Calculated properties

## reaction Hf(NH3)Cp2Cl* → Hf(NH3)Cp2* + Cl* on Hf/N-terminated HfN(100)
rev-vdW-DF2 results
hafnium-chlorine distance in the activated complex (bond being broken): 3.31 Å
abs(ν_imag) at the TS, rigid slab: 75 cm^-1
Q_ads^TS (Bader, net): -0.50 e
zero-point vibrational energy correction to the forward reaction barrier: 0.05 eV